First-principles data

At the DFT-r2SCAN level, YCuIn4 in Cmcm shows a DOS(E<sub>F</sub>) of 0.36 per eV per atom.

According to DFT-r2SCAN, MoNi<sub>15</sub>Al<sub>4</sub> in No. 123 has a DOS(E<sub>F</sub>) of 0.48 per eV per atom.